Computed values

crystal	space group	functional	colour parameter L*	a* coordinate in CIELAB color space	CIELAB b*	CIELAB chroma C*
RhPt3B2	C2/m	r²SCAN	75	1	3	4
La3MgBi5	P63/mcm	r2SCAN+rVV10	76	0.00	0.00	0.00
Sr4MgIn	P4/mmm	r²SCAN	80	3	16	16
ZrNbCu	P4/nmm	r²SCAN	79	0.00	0.00	0.00